First-principles data

We ran DFT-r2SCAN on the (001) surface of SrCu3O4 (Cmmm) and found that its ionization energy is 2.19 eV.

When Ga2CuLiS4(102) (I-42m) is calculated with DFT-r2SCAN, the ionization energy is 5.61 eV.

When the (010) surface of Rh2Ge3Te3 (Pca21) is calculated with r2SCAN+rVV10, the ionization energy is 4.90 eV.

When ZnMg3O4(10-10) (P63mc) is calculated with DFT-r2SCAN, the ionization energy is 6.00 eV.

When Sn3MgAg2Se4S4(100) (C2/m) is calculated with DFT-r2SCAN, the ionization energy is 5.63 eV.

When Sr7NaO7F(100) (P213) is calculated with DFT-PBEsol, the ionization energy is 3.64 eV.

When Mn13Si2I24(0001) (P-3) is calculated with r2SCAN+U+rVV10, the ionization energy is 5.59 eV.

When Ga2Zn2O5(021) (Cmcm) is calculated with DFT-r2SCAN, the ionization energy is 5.92 eV.

We ran DFT-r2SCAN on rocksalt barium monoxide(100) and found that its ionization energy is 3.21 eV. In the lab, BaO (Fm-3m) shows an ionisation energy of 5 eV (photoemission threshold).

When PtSr2O4(110) (Pbam) is calculated with DFT-r2SCAN, the ionization energy is 1.36 eV.

We ran r2SCAN+U on the (10-14) surface of MnVO2 (R-3m) and found that its ionization energy is 2.49 eV.

When NiAs-type vanadium monotelluride(10-12) is calculated with r2SCAN+rVV10, the ionization energy is 4.24 eV.

We ran r2SCAN+rVV10 on the (101) surface of Li5SbTe (P4/mmm) and found that its ionization energy is 3.48 eV.

When Mo2MnMgO8(10-1) (C2/m) is calculated with r2SCAN+U, the ionization energy is 7.19 eV.

When the (201) surface of HgV2O6 (C2/m) is calculated with r2SCAN+rVV10, the ionization energy is 7.83 eV.

When the (100) surface of InSeCl (P21/c) is calculated with r2SCAN+rVV10, the ionization energy is 6.91 eV.

We ran DFT-r2SCAN on Ta2HfN5(023) (Cmcm) and found that its ionization energy is 5.27 eV.

We ran DFT-r2SCAN on RhBiTeO6(0001) (P-31c) and found that its ionization energy is 4.56 eV.

When the (001) surface of Hg2SiO4 (Fddd) is calculated with DFT-r2SCAN, the ionization energy is 7.03 eV.

We ran DFT-r2SCAN on Al4Be3O9(121) (P-1) and found that its ionization energy is 6.32 eV.

We ran DFT-r2SCAN on SbO5P(110) (C2/c) and found that its ionization energy is 9.34 eV.

We ran r2SCAN+U+rVV10 on cuprous sulfate(110) (I41/a) and found that its ionization energy is 5.99 eV.

We ran r2SCAN+rVV10 on zinc metavanadate(110) (P42/mnm) and found that its ionization energy is 7.51 eV.

When BaNaB6Se(100) (C2221) is calculated with DFT-r2SCAN, the ionization energy is 2.77 eV.

We ran r2SCAN+rVV10 on Nb3F7(010) (Cmce) and found that its ionization energy is 4.59 eV.

When PtZnSe2(001) (P42/mmc) is calculated with r2SCAN+rVV10, the ionization energy is 5.06 eV.

We ran r2SCAN+rVV10 on MnMg2N2(121) (Ibam) and found that its ionization energy is 2.83 eV.

We ran DFT-r2SCAN on CdMgAs4(110) (P2221) and found that its ionization energy is 5.01 eV.

We ran r2SCAN+rVV10 on Al7As5Se3(010) (Pmc21) and found that its ionization energy is 5.99 eV.

When Ti2OTe2(001) (I4/mmm) is calculated with DFT-r2SCAN, the ionization energy is 5.11 eV.

We ran DFT-r2SCAN on SnAgF6(110) (P-1) and found that its ionization energy is 9.39 eV.

We ran DFT-r2SCAN on AlLaTeO6(10-12) (P-31c) and found that its ionization energy is 6.55 eV.